DFT results

| Formula | Space group | Method | Volume [A^3/atom] |
|---|---|---|---|
| ordered CdS0.4Te0.6 | R3m | DFT-PBEsol | 30.2 |